DFT results

Task: estimate the PBE result for the (001) surface of CdHfO3 (space group C2/m) (21.2 Å film).
Answer: calculated smallest direct gap 2.505 eV